Computed values

DFT (r2SCAN) predicts that orthorhombic Mn2Bi intermetallic in Cmcm has a density of 7.89 g/cm³, an energy above competing phases of 135 meV/atom, a cohesive energy of 2.81 eV/atom and a states at Fermi level of 0.43 per eV per atom. DFT (r2SCAN) gives cubic LiCuZnAl intermetallic in F-43m a density of 5.23 g/cm³, a cohesive energy of 2.85 eV/atom and a states at Fermi level of 0.187 per eV per atom. r2SCAN+rVV10 predicts that monoclinic CsSc16Hf12B6S24 in P2/m has a density of 6.02 g/cm³, an energy above competing phases of 29 meV/atom, a cohesive energy of 6.22 eV/atom and a states at Fermi level of 0.31 per eV per atom. DFT (r2SCAN) predicts that CsInC4 in P6/mmm has a density of 3.80 g/cm³, an energy above competing phases of 10 meV/atom, a cohesive energy of 5.71 eV/atom and a states at Fermi level of 0.35 per eV per atom. DFT (r2SCAN) predicts that trigonal Sc6Sb3N5 in P-3m1 has a density of 5.42 g/cm³, an energy above competing phases of 102 meV/atom, a cohesive energy of 5.60 eV/atom and a states at Fermi level of 0.23 per eV per atom. DFT (r2SCAN) predicts that orthorhombic La3AlTe6 (lanthanum aluminum telluride) in P2_12_12 has a density of 6.12 g/cm³ and a cohesive energy of 4.44 eV/atom. r2SCAN+rVV10 predicts that monoclinic Tl15Sr16AuBr32Cl16 in Cm has a density of 4.86 g/cm³, an energy above competing phases of 64 meV/atom and a cohesive energy of 3.66 eV/atom. DFT (r2SCAN) predicts that Li2GeOSe2 in Cmc21 has a density of 3.75 g/cm³, an energy above competing phases of 57 meV/atom and a cohesive energy of 3.75 eV/atom. DFT (r2SCAN) predicts that trigonal MgTiGaB3 (magnesium titanium gallium boride) in P-3m1 has a density of 4.34 g/cm³, an energy above competing phases of 52 meV/atom, a cohesive energy of 5.22 eV/atom and a states at Fermi level of 0.21 per eV per atom. DFT (r2SCAN) predicts that orthorhombic Ir5Be3Si2 (iridium beryllium silicide) in P2_12_12_1 has a density of 14.25 g/cm³, an energy above competing phases of 162 meV/atom, a cohesive energy of 6.23 eV/atom and a states at Fermi level of 0.35 per eV per atom. DFT (r2SCAN) gives cubic Sr6Mg16Zn7 intermetallic in Fm-3m a density of 3.21 g/cm³ and a cohesive energy of 1.79 eV/atom. DFT (r2SCAN) gives trigonal Sc3HfHgB7 (scandium hafnium mercury boride) in P-31m a density of 7.14 g/cm³, an energy above competing phases of 19 meV/atom, a cohesive energy of 6.05 eV/atom and a states at Fermi level of 0.31 per eV per atom. DFT (r2SCAN) gives triclinic MgZn3AlAsS4 in P1 a density of 3.59 g/cm³, an energy above competing phases of 21 meV/atom and a cohesive energy of 3.47 eV/atom. r2SCAN+rVV10 gives monoclinic PaOI3 in C2/m a density of 5.69 g/cm³, an energy above competing phases of 56 meV/atom and a cohesive energy of 4.65 eV/atom. r2SCAN+rVV10 predicts that perovskite SrVO3 has a density of 5.51 g/cm³, an energy above competing phases of -31 meV/atom, a cohesive energy of 6.20 eV/atom and a states at Fermi level of 0.27 per eV per atom. r2SCAN+U predicts that Cr2MoO6 in P42/mnm has a density of 5.29 g/cm³ and an energy above competing phases of 12 meV/atom. r2SCAN+rVV10 gives rhombohedral Cd2SiO4 in R-3 a density of 5.48 g/cm³, an energy above competing phases of 76 meV/atom and a cohesive energy of 4.71 eV/atom. DFT (r2SCAN) predicts that tetragonal K2MgSiTe2S2 in P-42_1m has a density of 3.25 g/cm³, an energy above competing phases of 59 meV/atom and a cohesive energy of 3.41 eV/atom. r2SCAN+rVV10 gives NdGaCl4 in I41/amd a density of 3.71 g/cm³ and an energy above competing phases of 135 meV/atom. DFT (r2SCAN) gives orthorhombic HfWSi (hafnium tungsten silicide) in Pnma a density of 13.15 g/cm³, an energy above competing phases of -34 meV/atom, a cohesive energy of 6.99 eV/atom and a states at Fermi level of 0.36 per eV per atom. DFT (r2SCAN) gives Hf4Ta2Sn3C4 in P63/mmc a density of 11.95 g/cm³, an energy above competing phases of 64 meV/atom, a cohesive energy of 6.98 eV/atom and a states at Fermi level of 0.25 per eV per atom. r2SCAN+rVV10 predicts that beta-In2Se3 in R-3m has a density of 6.08 g/cm³, an energy above competing phases of 18 meV/atom and a cohesive energy of 3.32 eV/atom. In experiments on In2Se3 (phase not stated), the density is 5.67 g/cm³ (300 K) and the cohesive energy is 3.05 eV per atom (heats of formation). DFT (r2SCAN) predicts that orthorhombic Fe3Ni intermetallic in Cmmm has a density of 8.18 g/cm³, an energy above competing phases of 38 meV/atom, a cohesive energy of 4.69 eV/atom and a states at Fermi level of 0.71 per eV per atom. DFT (r2SCAN) predicts that triclinic CaNbO3 (calcium niobium oxide) in P-1 has a density of 4.61 g/cm³, an energy above competing phases of 98 meV/atom and a cohesive energy of 6.43 eV/atom.